Q: What does hybrid DFT (HSE06) give for Mg3NiO4 (R-3m) (remark: the magnetic order is undecided)?
A: The maximum on-site magnetic moment is 1.71 μB, the spontaneous magnetization is 0.32 T and the E(lowest non-FM order) − E(FM) is 0.0 meV per magnetic atom.

Q: What does r²SCAN+U give for MgNi4O5(O2)2 (P2/c)?
A: The maximum on-site magnetic moment is 1.60 μB, the spontaneous magnetization is 0.53 T and the E(lowest non-FM order) − E(FM) is 15 meV per magnetic atom.

Task: estimate the DFT (r2SCAN) result for Gd6NiTe2 (P-62m).
Answer: maximum on-site magnetic moment 7.46 μB, spontaneous magnetization 2.24 T, magnitude of the spin polarisation of the Fermi-level density of states 10 % and E(lowest non-FM order) − E(FM) 31 meV per magnetic atom

Q: What does DFT (r2SCAN) give for Mn3OF5 (Cmmm)?
A: The maximum on-site magnetic moment is 4.23 μB, the spontaneous magnetization is 0.00 T and the E(lowest non-FM order) − E(FM) is -38 meV per magnetic atom.